According to ωB97X-D3(BJ), the gas-phase ligand exchange YCl3 + AlI3 → YCl2I + AlClI2 has an Y–I internuclear separation for the new bond in the first-listed product of 2.77 Å, a Mayer bond order (MBO) of the newly formed Y–I bond in the first product of 1.07 and an Y Hirshfeld charge (first product) of 0.80 e.